DFT results

Calculations on Cd4BeSeTe4 [R3m, No. 160] with HSE06 yield a calculated smallest direct gap of 1.453 eV.